First-principles data

According to r2SCAN meta-GGA, Ti3RhCo2Ir6 in P2/m has a Debye temperature from elastic constants of 447.6 K.
According to DFT (PBEsol), LiGaS2 in I-42d has a Debye temperature from elastic constants of 325.0 K.
According to DFT (PBEsol), Pb6Se5 in C2/m has a Debye temperature from elastic constants of 151.8 K.
According to SevenNet-0 (machine-learned potential), ordered ZrTe0.75Se0.25 in Pm has a Debye temperature from elastic constants of 257.9 K.
According to MACE-MPA-0 (machine-learned potential), Nb4CoIr3 in Pm has a Debye temperature from elastic constants of 296.0 K.
According to DFT (PBEsol), NiAu2 in I4/mmm has a Debye temperature from elastic constants of 202.6 K.
According to PET-OMAD-S+D3(BJ) (machine-learned potential), SrMg5Se6 in C2/m has a Debye temperature from elastic constants of 358.1 K.
According to SevenNet-0 (machine-learned potential), Pt2Fe2NiSi2 in Cm has a Debye temperature from elastic constants of 280.3 K.
At the DFT (PBEsol) level, Y3Te2S2 in C2/m shows a Debye temperature from elastic constants of 266.5 K.
At the DFT-LDA level, Cd4Hg2SeSTe4 in C222 shows a Debye temperature from elastic constants of 153.6 K.
At the DFT (PBEsol) level, Pb4GeSe5 in I4 shows a Debye temperature from elastic constants of 194.6 K.
At the DFT (PBEsol) level, Ca4PbTe5 in I4/mmm shows a Debye temperature from elastic constants of 226.9 K.
At the MACE-MPA-0 (machine-learned potential) level, SrCaGe4O10 in P1 shows a Debye temperature from elastic constants of 380.4 K.
At the DFT (PBEsol) level, TaPt2Ni in Pmmn shows a Debye temperature from elastic constants of 330.0 K.
According to DFT (PBEsol), W2TiVO8 in Imm2 has a Debye temperature from elastic constants of 567.2 K.
At the DFT (PBEsol) level, SrMgPdAg in R3m shows a Debye temperature from elastic constants of 233.5 K.
According to MACE-MPA-0 (machine-learned potential), YScTaNbO8 in P2 has a Debye temperature from elastic constants of 416.1 K.
According to DFT (PBEsol), Ta9Nb2 in C2/m has a Debye temperature from elastic constants of 267.5 K.
At the optB86b-vdW level, ordered Sc0.25Al0.75N in P-43m shows a Debye temperature from elastic constants of 732.4 K.
At the r2SCAN meta-GGA level, Y2Ag2Ga3 in C2/m shows a Debye temperature from elastic constants of 305.9 K.
According to DFT (PBEsol), HfNb2Ge in Cmcm has a Debye temperature from elastic constants of 320.6 K.
At the DFT (PBEsol) level, HfRuPdGa in I-4m2 shows a Debye temperature from elastic constants of 327.3 K.
According to PET-OMat-S (machine-learned potential), Ti3RhIr8 in P2/m has a Debye temperature from elastic constants of 421.5 K.
According to DFT (PBEsol), LaZnGe in I-4m2 has a Debye temperature from elastic constants of 331.4 K.